DFT results

We ran DD-PBE0 on HSE06 geometries on La on Al's site next to Si on Al's site in alpha-Al2O3 in R-3c (charge 0, spin 1/2, about C1 symmetry, nucleus: O with 1 Si at 1.72 Å and 3 Al at 1.92 to 2.09 Å, 1.72 Å from the atom with the most spin) (remark: this charge is never the stable one) and found that its isotropic ¹⁷O hyperfine coupling a is -64.2 MHz, its axial ¹⁷O hyperfine coupling b (A∥ = a + 2b) is -6.77 MHz and its net spin on the atom (in its Voronoi cell) is 0.041 electrons.
When the gas-phase abstraction Rh(EtCp)(cod) + CH3 → Rh(cyclo[C(CH2CH2)CHCHCHCH])(cod) + CH4 (cod: 1,5-cyclooctadiene) is calculated with ωB97X-D3(BJ), the C-H distance (reacting bond in the first reactant) is 1.10 Å, the C-H Mayer bond order (reacting bond in the first reactant) is 0.97, the Hirshfeld charge on the Rh in the first reactant is 0.35 e and the Hirshfeld charge on the C at the reaction site in the first reactant is -0.12 e.
When Si2H6* → SiH3SiH2* + H* on Mo(110) precovered with 7.1 F/nm² (slab cell with a surface area of 1.12 nm²) is calculated with optB88-vdW//rev-vdW-DF2 (remark: the same calculation in rev-vdW-DF2 missed its lab check on clean surfaces' barriers; the layer rearranges into a higher form than its reference, and a lower one may exist; an adsorbate has partly split; an adsorbed state may be short-lived; it may split as it lands), the activation barrier from the adsorbed reactant is 0.18 eV.
We ran r²SCAN+rVV10 on the etch reaction ScF3(s) + NH3(g) → ScF2(NH2)(g) + HF(g) of bulk ScF3 in Pm-3m and found that its overall reaction energy per atom removed is 5.05 eV.
When the gas-phase protolysis Ta(CH3O)2F3 + CH3OH → Ta(CH3O)3F2 + HF is calculated with r²SCAN-D4//ωB97X-D3(BJ) (remark: the same calculation in ωB97M-V missed its lab check on transition metals' reaction enthalpies), the reaction enthalpy at 298 K is 28.8 kJ/mol.
When the reaction OH* + aniline → NHPh* + H2O (surface group's replacement) on hydroxylated α-cristobalite SiO2(101) with 4.9 single silanols per nm² (in-plane supercell area 1.63 nm²) is calculated with ωB97M-V//r²SCAN+rVV10 (remark: not checked against measurements), the activation barrier (largest rise from a minimum to a saddle) is 1.83 eV and the reverse barrier (largest rise from a minimum to a saddle) is 1.07 eV.
We ran rev-vdW-DF2 on r²SCAN+rVV10 geometries on the reaction Si-O + CH3OH → Si-OCH3 + H-O of one molecule with one Si-O bond in Si2N2O in non-crystalline form (site selected as typical, Si–O distance 1.64 Å, first shell of 1 O and 3 N for the attacked Si and 2 Si for the leaving O, Si–O–Si = 128°) (remark: barely checked against measurements; a learned potential made the glass; other bonds change too; probably about 0.2 eV too low, to judge by coupled cluster on molecules; includes the molecule's move from another atom, where it may react more easily; the attacked bond doesn't fully break) and found that its activation barrier (from the molecule's lowest state beside the bond) is 2.69 eV.
We ran r²SCAN on HSE06 geometries on the complex formed by a Zr atom occupying an Al lattice site and a native N interstitial in wurtzite aluminium nitride in P6_3mc (charge -1, spin 1/2, about C1 symmetry, nucleus: Al with 5 N at 1.89 to 1.97 Å, 1.89 Å from the atom with the most spin) (remark: this charge is never the stable one; the isotropic part lacks core polarization) and found that its isotropic ²⁷Al hyperfine coupling a is -25.0 MHz and its axial ²⁷Al hyperfine coupling b (A∥ = a + 2b) is 2.16 MHz.
When the complex formed by a Cu atom occupying a Zn lattice site and a S atom occupying an O lattice site in wurtzite zinc(II) oxide (charge 0, spin 1/2, about Cs symmetry, nucleus: S with 1 Cu at 2.22 Å and 3 Zn at 2.25 to 2.26 Å, part of the defect, 2.22 Å from the atom with the most spin) is calculated with HSE06 (remark: the isotropic part lacks core polarization), the isotropic ³³S hyperfine coupling a is 35.8 MHz and the axial ³³S hyperfine coupling b (A∥ = a + 2b) is 12.3 MHz.
We ran r²SCAN+rVV10 on a free-standing (100) slab of polar orthorhombic (Pca21) Hf0.5Zr0.5O2 with 4 cation layers (2 H2O adsorbed for every 26 Å² of each face, alternately stacked Hf and Zr planes, polar direction parallel to c) (remark: not checked against measurements) and found that its change from the bulk in the spacing between cation layers 1 and 2 (counted from the polarization's positive face) is 1.0 % and its change from the bulk in the spacing between cation layers 2 and 3 (counted from the polarization's positive face) is 0.4 %.
We ran r²SCAN on HSE06 geometries on Ga on Mg's site next to Sc on Mg's site in MgO in Fm-3m (charge -1, spin 1/2, about C2v symmetry, nucleus: O with 5 Mg at 1.96 to 2.15 Å, 3.64 Å from the atom with the most spin, mean of 2 alike) and found that its quadrupole coupling eQVzz/h of ¹⁷O is 1.11 MHz and its net spin on the atom (in its Voronoi cell) is 0.021 electrons.
When a Zn atom (bonded to 4 O; 3.98 Å from the defect) at an O vacancy with one H 3.5 Å away (charge -1; as H on metal; the missing O was bonded to 2 Ga and 1 Zn; the metals nearest to the vacant site are Ga at 1.3 Å, Ga at 1.8 Å, Zn at 2.1 Å, Ga at 3.2 Å and Ga at 3.5 Å) in amorphous gallium-zinc oxide (2:1 Ga:Zn) is calculated with HSE06 on r²SCAN geometries (remark: such values missed their lab check; a learned potential made the glass; metals trap two of the electrons), the quadrupole coupling C_Q of ⁶⁷Zn is 37.2 MHz.